Calculated properties

Compound & Symmetry & System & Theory & Remark & Result \\
\hline
TaZn2 & Cmmm & uniaxial [001] strain of +1.6% & PBEsol & - & volume 15 Å3/atom \\
AgAlSeS & I212121 & -3% biaxial strain in the (001) plane & PBEsol+D3 & without LO-TO splitting & highest Γ-point phonon frequency 451 1/cm \\